DFT results

At the DFT-r2SCAN level, Co substituting for Al (next to 9 Al and 3 Mo) in MoAl5 (space group C2/c) (1 in 30) shows an electronic DOS in a window of about ±0.4 eV centered on the Fermi energy of 0.231 states/eV per atom, a spin polarization ratio near the Fermi energy of -13.16 %, a M_tot per cell of 1.478 μB and a largest atomic spin magnetic moment of 1.336 μB.
According to PBEsol+DMFT, an aluminum substitutional on silicon (Al_Si) (12-fold site) in Si7 Ti10 (space group P-31m, #162) (1 in 14) has a largest long-lived d-shell local moment in the paramagnetic state of 0.206 μB and a maximum short-time (τ = 0) d-shell moment of 1.652 μB.
According to N12, a neutral nitrogen vacancy (V_N) (next to 1 Ge and 3 Si) in ordered Sn0.5GeSi1.5N4 (space group Imm2, #44) (28-atom cell, from the pure elements) (remark: doubtful: it includes the strain energy of another functional's geometry) has an E_f of 3.78 eV.
According to DFT-r2SCAN, the (100) surface of Ca1 Ni1 Si3 (space group I4mm, #107) (6.1 Å film) has a work function φ of 4.08 eV.
According to SevenNet-l3i5 (machine-learned potential), Se substituting for O (site 3 of 4) in Y5Ge2O12 (space group C2/m) (1 in 24) has a substitution energy of 2.63 eV.
At the DFT-r2SCAN level, a (11-20) film of RuB (about 7 Å thick) shows a work function φ of 4.25 eV.
According to PBEsol+SOC, the (001) surface of Li1 N2 U1 (space group I41/amd, #141) (13.8 Å film) (remark: doubtful) has an electronic DOS in a window of about ±0.2 eV centered on the Fermi energy of 1.232 states/eV per atom, a largest atomic spin magnetic moment of 0.786 μB and a maximum on-site orbital magnetic moment (absolute value) of 0.874 μB.
At the HISS level, the (10-10) surface of Au1 Rh4 Ti3 (space group R-3m, #166) (5.0 Å film) shows a work function φ of 4.14 eV.